Computed values

compound & symmetry & theory & remark & mixing enthalpy with respect to R3m Cs$_2$In$_2$Br$_3$F$_3$ and R3m Rb$_2$In$_2$Br$_3$F$_3$ [meV atom⁻¹] \\
\hline
CsRbIn$_2$Br$_3$F$_3$ & R3m & GGA-PBEsol & doubtful: the cell and its end members may not have kept one structure & 3.591 \\